First-principles data

* amorphous HfO2 with 6.7 OH per nm², reaction O-H* + InCp → O-In* + CpH (InCp = (cyclopentadienyl)indium), 1.19 nm² cell: r²SCAN+rVV10 (remark: this method missed its lab check on barriers; one patch of a glass that a learned potential made) reaction barrier from the adsorbed state 0.76 eV, transition-state energy relative to the separated reactants -0.10 eV
* bare TiN(100), reaction C5H7N2* + H2 → IMe + H* at a full inhibitor layer of 1,3-dimethylimidazol-2-ylidene (bound by IMe → C5H7N2* + ½ H2; 3.4 per nm²), 1.78 nm² cell: rev-vdW-DF2//r²SCAN+rVV10 (remark: r2SCAN+rVV10 missed its lab check on layers' densities and losses; a higher saddle may lie on the way) reaction barrier from the adsorbed state 0.93 eV, transition-state energy relative to the separated reactants 0.85 eV